| formula | space group | system | functional | remark | result |
|---|---|---|---|---|---|
| perovskite phase of PbTiO3 | - | (001) film at +3% biaxial strain, space group Pmc21 | GGA-PBEsol | not checked against measurements; functionals give different space groups | total-energy difference (strained minus stress-free cell) 79.8 meV per formula unit; mean in-plane stress σ_∥ (tension positive) 2.9 GPa |
| MoSi2 | I4/mmm | gold at the molybdenum position | PBEsol on r²SCAN geometries | not checked against measurements; may not be converged with the cell's size | solution energy of Au relative to bulk Au and bulk Mo 3.82 eV |
| hydroxylated α-Al2O3(0001) with 15.3 bridging OH/nm² | - | reaction O-H* + Hf(NEtMe)4 → O-Hf(NEtMe)3* + HNEtMe (first ligand exchange), slab model with a 1.37 nm² lateral cell | RPBE//r²SCAN+rVV10 | r2SCAN+rVV10 missed its lab check on barriers; includes a rearrangement after desorption | maximum uphill energy along the full pathway through desorption, from any state to any later one 2.10 eV |
| AgBi6S9 | C2/m | r2SCAN structure, axes b < a < c | r²SCAN + spin-orbit coupling | without dispersion, so weakly bound layers or chains may lie too far apart | Fermi velocity averaged over the Fermi surface 5.16 ×10⁵ m/s |
| substitutional fluorine impurity (F_O) in low-density (5.24 g cm⁻³) amorphous InGaZnO4 | - | - | DD-PBE0 | a learned potential made the glass; not checked against measurements; some of its traps are shallow in r2SCAN, and may ionise in a larger cell | standard deviation over sites of the Fermi level at which charge states +1 and -1 have equal formation energy 0.19 eV |
| amorphous In2O3 | - | In atom (bonded to 6 O; 3.81 Å from the defect) at an O vacancy holding one H (charge +1; as H on metal; the missing O was bonded to 3 In; nearest metals In at 2.2 Å, In at 2.2 Å, In at 2.3 Å, In at 3.8 Å and In at 3.8 Å) | r²SCAN | not checked against measurements; a learned potential made the glass; without the cell's charged background, about 0.2 eV higher per unit of positive charge; with the core hole its sign may differ | initial-state In 1s core-level shift (CLS) from the mean In binding energy in the defect-free film 0.10 eV; ΔE_B(In 1s, initial state) with respect to the same site in the defect-free cell 0.13 eV |
| an isolated pair of neutral F and K atoms | - | lowest electronic state found, spin-unrestricted | scalar-relativistic Hartree-Fock | unlike r2SCAN's | twice the total spin projection (2S_z) at 0.125 Å 2; twice the total spin projection (2S_z) at 0.15 Å 2; twice the total spin projection (2S_z) at 0.2 Å 2; twice the total spin projection (2S_z) at 0.25 Å 2; twice the total spin projection (2S_z) at 0.3 Å 2; twice the total spin projection (2S_z) at 0.35 Å 2 |
| C diffusion along the Σ7(321)[-111] STGB in fcc Rh | - | - | GGA-PBEsol | the same calculation in r2SCAN missed its lab check | diffusion barrier of interstitial C along [-111] 0.56 eV; diffusion barrier of interstitial C along [1-45] 0.94 eV |
| CH2CHCH2* dissociation to CH2CHCH* + H* at the (0001) surface of cobalt | - | - | harmonic transition-state theory on optB88-vdW//rev-vdW-DF2 | the same calculation in rev-vdW-DF2 missed its lab check on barriers | log10 of the rate constant of the forward reaction in s⁻¹ at 200 °C 8.4; log10 of the rate constant of the forward reaction in s⁻¹ at 300 °C 9.2; log10 of the rate constant of the forward reaction in s⁻¹ at 400 °C 9.8; log10 of the backward rate constant in site⁻¹ s⁻¹ at 300 °C and unit coverages 8.9 |
| H-terminated Si(111) (one H per surface Si atom) | - | etch step (*Si)GeH(OH)2 + HCl(g) → *SiH + GeHCl(OH)2(g) (HCl breaking the last Ge-Si back bond), simulation box with 1.15 nm² in-plane area | r²SCAN+rVV10 | - | interatomic distance between the newly bonded Si and H atoms in the product 1.50 Å |
| gaseous Cr(iPr-fmd)3 | - | iPr-fmd: N,N'-diisopropylformamidinato | PBE0-D3(BJ) | - | shortest Cr-N bond length (center to ligand) 2.043 Å; largest Cr-N separation between central Cr and a ligand N 2.064 Å; IAO atomic charge at the Cr center 1.33 e; Q_Bader of the central Cr 1.78 e |
| clean Si(001)-2×1 whose outermost atomic layer is Sb | - | reaction Si (adatom) + Sb (top layer) → Si (top layer) + Sb (adatom) (an adatom's exchange into the top layer), slab model with a 2.36 nm² lateral cell | transition-state theory on r²SCAN+rVV10 | not checked against measurements | log10 of the rate coefficient for crossing the barrier, in s⁻¹, at 400 °C 7.4; log10 of the rate coefficient for crossing the barrier, in s⁻¹, at 600 °C 8.6; log10 of the rate coefficient for crossing the barrier, in s⁻¹, at 800 °C 9.3; log10 of the rate coefficient for crossing the barrier, in s⁻¹, at 1000 °C 9.8 |
| a-In–Ga–Zn–O with cation ratio In:Ga:Zn = 3:1:1 | - | O atom (bonded to 2 In and 2 Zn at 1.96 to 2.18 Å), defect-free, melt-quenched sample 2 | HSE06 on r²SCAN geometries | such values missed their lab check; a learned potential made the glass | ¹⁷O NMR quadrupolar coupling parameter C_Q -3.49 MHz |
| one Mn atom on free-standing graphene with a divacancy whose 4 rim atoms are replaced by O | - | where it lands, in a periodic sheet of 70 atoms | r²SCAN+rVV10 | - | electron work function at the surface on the atom's side 3.97 eV |
| gaseous TaCl5(thf) | - | name: pentachloro(tetrahydrofuran)tantalum | ωB97X-D3(BJ) | - | ∠(Cl–Ta–O)_max 180 degrees |
| 3C-SiC | F-43m | interstitial As, charge +5, no free-carrier scattering | r²SCAN + T-matrix and Boltzmann transport | this method missed its lab check on dopants that give free carriers; the defect's scattering is probably a little low; may not be converged in the phonon mesh | lattice thermal conductivity κ_L (300 K, 1e17 defects/cm³) 503 W m-1 K-1; lattice thermal conductivity κ_L (300 K, 1e18 defects/cm³) 484 W m-1 K-1; phonon contribution to the thermal conductivity at room temperature with 1 × 10¹⁹ defects per cm³ 377 W m-1 K-1; κ_ph (T = 300 K, N_def = 1 × 10²⁰ cm⁻³) 192 W m-1 K-1 |
| a-Si4O5N2 | - | one NH3 molecule, at one cell's bottleneck, in a ring of 7 Si, 2 N and 5 O atoms, centred 1.79 Å from the nearest atom of the undisturbed glass, closest contact N to Si 1.80 Å, at the transition state | r²SCAN+rVV10 | a learned potential made the glass; bonds of the glass change | 7th highest harmonic frequency of the guest (host atoms fixed) 980 cm^-1; 8th highest harmonic frequency of the guest (host atoms fixed) 920 cm^-1; 9th highest harmonic frequency of the guest (host atoms fixed) 700 cm^-1; 10th highest harmonic frequency of the guest (host atoms fixed) 390 cm^-1; 11th highest harmonic frequency of the guest (host atoms fixed) 240 cm^-1 |
| amorphous SiO2 with 4.1 OH per nm² | - | MoOCl4 adsorbed on a full inhibitor layer of bis(dimethylamino)dimethylsilane (bound by SiMe2(NMe2)2 + H* → SiC4H12N* + C2H7N; 2.1 per nm²), less one molecule per cell,, 1.45 nm² cell, gas at 10 Pa | transition-state theory on rev-vdW-DF2//r²SCAN+rVV10 | not checked against measurements; one patch of a glass that a learned potential made; the adsorbed precursor is ionized, so this holds only at about one per cell; the reference layer relaxed to a lower form; the slab has a lower form; with estimated vibrations | log10(equilibrium coverage) of the molecularly adsorbed species at 400 °C, as a fraction of sites and with reactions neglected -8.8 |
| the transition state of the gas-phase protolysis Co(acac)2 + HCOOH → Co(HCOO)(acac) + Hacac | - | quartet path; Hacac: acetylacetone (enol), acac: acetylacetonate | ωB97X-D3(BJ) | - | Co···O separation in the bond undergoing cleavage 2.01 Å; Mayer bond order for the Co-O bond being cleaved 0.35; H···O separation in the bond undergoing cleavage 1.63 Å; Mayer bond order for the H-O bond being cleaved 0.12; length of the forming Co–O bond 1.95 Å; Mayer bond index for the forming Co-O bond 0.64 |
| formation of 2 O* from O2* on Ir(111) carrying 1.9 EtCp groups/nm² | - | slab area 1.61 × 10⁻¹⁴ cm² per cell | harmonic transition-state theory on rev-vdW-DF2 | this method missed its lab check on clean surfaces' barriers | log10 of the rate constant of the forward reaction in s⁻¹ at 200 °C 12.1; log10 of the rate constant of the forward reaction in s⁻¹ at 300 °C 12.2; log10 of the rate constant of the forward reaction in s⁻¹ at 400 °C 12.4; log10 of the backward rate constant in site⁻¹ s⁻¹ at 300 °C and unit coverages -7.8 |
| thermal atomic layer deposition of NiSi2 from NiCl2 followed by SiH3N(CH3)2 on the Si-terminated NiSi2(111) surface | - | doses: 10 Pa for 2 s then 100 Pa for 10 s, with 5 s purges | a mean-field microkinetic model on rev-vdW-DF2 (worse than guessing on published processes) | this model missed its lab check; growth from the precursor alone may be false; some by-products' volatility is assumed; saturation is unsure, as dense layers rebuild the surface; unlimited, CVD-like growth from an endless supply of gas; the amount may depend on the film's assumed reach | net Ni growth per cycle at 400 °C 43 atoms/nm²; net Si growth per cycle at 400 °C 87 atoms/nm² |
| amorphous In-Ga-Zn oxide (In:Ga:Zn = 2:1:1) | - | Ga atom (with a share of the trapped electrons; neighbours O at 1.83, 1.87 and 1.91 Å; nearest metal Ga at 2.64 Å; 1.58 Å from the defect) at an O vacancy (charge 0; the missing O was bonded to 1 In and 2 Ga; nearest metals Ga at 1.6 Å, Ga at 1.6 Å, In at 2.1 Å, Zn at 3.2 Å and In at 3.2 Å) | LAK on r²SCAN geometries | such values missed their lab check; a learned potential made the glass | ⁷¹Ga quadrupolar coupling constant C_Q -10.9 MHz; η (EFG) 0.44 |
| wurtzite ZnO | P63mc | F on O's site | HSE06 + a hydrogenic model with r²SCAN's band mass | the host's gap may be too narrow; this method missed its lab check | charge-state transition level (+/0) referenced to the VBM 2.51 eV; donor ionization energy (+/0) 0.03 eV |
| the reaction SiH3SiH2* → SiH3* + SiH2* on Si-terminated PtSi(011) (axes b < a < c) | - | - | harmonic transition-state theory on RPBE//rev-vdW-DF2 | - | log10 of the rate constant of the forward reaction in s⁻¹ at 200 °C 3.3; log10 of the rate constant of the forward reaction in s⁻¹ at 300 °C 4.9; log10 of the rate constant of the forward reaction in s⁻¹ at 400 °C 6.1; log10 of the backward rate constant in site⁻¹ s⁻¹ at 300 °C and unit coverages 2.9 |